Simulation summary

TASK on r2SCAN geometries predicts that ZnO (P63mc) with Ta on 1.39% of the Zn sites (5.9×10²⁰ cm⁻³) (periodic array of neutral dopants, at the undoped r2SCAN lattice, site symmetry 3m, no spin-orbit coupling) (remark: not checked against measurements; another form is close in energy, and other methods may prefer it) has an average position of the lowest Ta d state in the conduction band above E_VBM of 4.31 eV, an E_d,min − E_V for the lowest Ta d level in the conduction band of 4.09 eV, a top of the lowest Ta d level in the conduction band above the valence band edge of 4.85 eV, a filling of the lowest Ta d level in the conduction band of 0.0 % and a PDOS weight on Ta of the lowest Ta-d conduction-band level of 46 %.